Calculated properties

According to r2SCAN+rVV10, YNdRb2S4 [P2/m] has a mean electron effective mass of 0.58 electron masses.